Compound	Space group	Case	Functional	Result	experiment
PbCs2Si	I41/a, tetragonal	temperature: 300	r²SCAN	largest eigenvalue of κ_lat (r2SCAN, phonon BTE, T = 300 K) 0.23 W/(m K); isotropic average of the lattice thermal conductivity tensor at 300 K without isotopic disorder (phonon Boltzmann equation, r2SCAN meta-GGA) 0.22 W/(m K); four-phonon (4ph) share of scattering among the phonons responsible for heat transport at 300 K from the Peierls–Boltzmann equation in r2SCAN 9.3 %; phonon mean-free-path at a normalised accumulated thermal conductivity of 0.5 at 300 K (Peierls–Boltzmann equation, r²SCAN) 17.5 nm; lattice thermal conductivity κa at 300 K from r2SCAN BTE calculations 0.23 W/(m K); r2SCAN lattice thermal conductivity κL in the b direction at 300 K from the phonon Boltzmann equation 0.23 W/(m K)	-
BiIn2K2As	P4mm, tetragonal	-	r2SCAN+rVV10	G 6 GPa; Young modulus 18 GPa	-
Pb3Zr5	P63/mcm, hexagonal	-	r²SCAN	bulk modulus B 104 GPa	-
W2MoB6	Cmcm	(010) surface	r²SCAN	surface formation energy 3.16 J m-2	-
Gd2Po4O11	C2/c, monoclinic	-	HSE06, on the structure from r2SCAN, of the electrons alone, at long wavelengths	birefringence Δn calculated with HSE06 0.083; HSE06 refractive index 2.362	-
Ga2Ni3Ge	P-6m2, hexagonal	spin-orbit: if heavy	r²SCAN	r2SCAN electron-phonon resistivity at 300 K in the lowest-resistivity direction, including any SOC correction 4.08 μΩ-cm; ρ_max/ρ_min over directions (r2SCAN, SOC-corrected where applicable) 7.49; ρph(77 K) from Ziman's formula (r2SCAN, with any SOC correction) 1.38 μΩ-cm; (1/ρ)(dρ/dT) of the phonon-limited resistivity at 300 K in r2SCAN with any SOC correction 0.368 % per K; τ_Drude (300 K, r2SCAN, SOC-corrected where applicable) 18.6 fs; r2SCAN plasma energy including any spin-orbit correction 5.22 eV	-
LaAuPb	P63mc	-	r²SCAN	ρ 11.00 g/cm³; E_hull (compound itself excluded from the hull) 39 meV atom⁻¹; cohesion energy 4.23 eV/atom; density of states at the Fermi level 0.06 per eV per atom	-
Tl11Nb3O15Te	R3, rhombohedral	-	HSE	net spin moment 0.00 μ_B/atom	-
AlTiB2O6	R-3, rhombohedral	temperature: 300	Boltzmann equation in r2SCAN+U	mean relative phonon linewidth at 300 K (BTE, r2SCAN+U) 0.70 %; coherence fraction κC/κL at 300 K (r2SCAN+U, BTE) 1.17 %	-
(110) Rh3Fe8Mn surface	Pmmm, orthorhombic	-	r²SCAN	surface formation energy 2.37 J m-2	-
(110) InRhMg surface	Fdd2, orthorhombic	-	r²SCAN	surface formation energy 1.05 J m-2	-
CuBO2	I-42d, tetragonal	temperature: 300	r2SCAN+U	largest eigenvalue of κ_lat (r2SCAN+U, phonon BTE, T = 300 K) 10.31 W/(m K); average lattice thermal conductivity of the isotopically pure crystal at 300 K (BTE, r2SCAN+U) 10.07 W/(m K); four-phonon contribution to the total scattering rate of heat-carrying phonons at 300 K (BTE, r2SCAN+U) 23.2 %; phonon mean free path at 50% cumulative lattice thermal conductivity at 300 K (BTE, r2SCAN+U) 63.2 nm; κL along a at 300 K (BTE, r2SCAN+U) 9.79 W/(m K); κ_lat,b (300 K, BTE, r²SCAN+U) 9.79 W/(m K)	-
Sc6O5N	P-3m1, trigonal	-	anisotropic Eliashberg theory in r2SCAN	anisotropic Migdal–Eliashberg critical temperature Tc calculated with r²SCAN 14.7 K	-
Cu2CaGeTe4	I-42m, tetragonal	-	HSE	volume 30.6 Å³/atom	-
Ir8Sc4Lu3Ca	Pm-3m, cubic	-	r²SCAN	bulk modulus B 160 GPa	-
CdAg2SiTe4	I-4, tetragonal	temperature: 300	Boltzmann equation in r2SCAN	r2SCAN BTE lattice thermal conductivity at 300 K, averaged over x, y and z 1.02 W/(m K); minimum principal component of κph(300 K) from the BTE at the r²SCAN level 1.02 W/(m K); ratio of κL in the most conductive direction to that in the least conductive at 300 K (Boltzmann transport, r²SCAN) 1.01; mean phonon Γ/ω at 300 K (r2SCAN BTE) 4.94 %; relative coherence contribution to the lattice thermal conductivity at 300 K (BTE, r2SCAN) 9.00 %	-
Ir3Rh2AgSb4Te2Se6	P-3, trigonal	-	DFT-LDA	volume 20.1 Å³/atom	-
SnNiHf half-Heusler	-	-	r²SCAN	net spin moment 0.00 μ_B/atom	-
Co3ZnS4	P-4m2, tetragonal	-	HSE	calculated band gap Eg 2.74 eV	-
CdHgP4	C2221, orthorhombic	-	r2SCAN+rVV10	net spin moment 0.00 μ_B/atom	-
WO2	I4/m	-	HSE	ρ 9.96 g/cm³; E_hull (compound itself excluded from the hull) 224 meV atom⁻¹	WO2 (monoclinic, P21/c): density 10.8 g/cm³ (298 K)
Ag5Br2Cl4	R-3m, rhombohedral	-	r²SCAN	smallest principal value of ħω_p 0.54 eV; ratio of the two largest principal plasma energies (smaller/larger) 1; solar absorption efficiency of a flat surface 80 %; visible light transmittance of a film 10 nm thick 95 %; localised surface plasmon Q factor (−ε1/ε2) for 633 nm light 0.00; reflectance (633 nm) 7 %	-
Ta3Ti3N7	R3, rhombohedral	-	GGA-PBEsol	bulk modulus B 284 GPa	-
HfMgN2	R-3m, rhombohedral	carriers: holes	PBEsol, with HSE06's band energies	μp along the axis of maximum hole mobility, from full matrix elements 130 cm²/Vs; ab-plane hole mobility μh for tetragonal, trigonal or hexagonal symmetry 130 cm²/Vs; c-axis hole mobility (tetragonal, trigonal or hexagonal crystal) 53 cm²/Vs; μ(m*_DOS/m0)^(3/2) for holes 76 cm²/Vs; hole momentum relaxation time 46 fs; thermopower magnitude at a hole density of 10¹⁸ cm⁻³ from the same model 450 μV/K	-
RuNdO3 perovskite	-	-	r²SCAN	G 68 GPa; Young modulus 184 GPa	-
Pd2Mg2Sr	I4/mmm, tetragonal	-	r²SCAN	imaginary part of the interband dielectric function averaged over 800–2500 nm 27.8; mean absorption cross section per unit volume of a small sphere in water at wavelengths from 700 to 1350 nm 4.8 μm² per μm³; mean absorption cross section per unit volume of a small sphere in water at wavelengths from 400 to 700 nm 28.6 μm² per μm³	-
SnPdSe	Pca21, orthorhombic	-	vdW-DF3-opt2	net spin moment 0.00 μ_B/atom	-
Ni7Fe3Gd2	P2/m, monoclinic	-	r²SCAN	ρ 8.85 g/cm³; E_hull (compound itself excluded from the hull) 12 meV atom⁻¹; cohesion energy 4.78 eV/atom; density of states at the Fermi level 0.53 per eV per atom	-
Th3CrLu2O12	P-42m, tetragonal	-	HSE	calculated direct band gap 3.56 eV	-
Pt6Pd3Zr2Hf	P4/mmm, tetragonal	-	r²SCAN	net spin moment 0.00 μ_B/atom	-
Tl2GeTe4	Pnma, orthorhombic	-	r2SCAN+rVV10	net spin moment 0.00 μ_B/atom	-
CuCsSiS4	I4/mcm, tetragonal	-	HSE	calculated band gap Eg 1.84 eV	-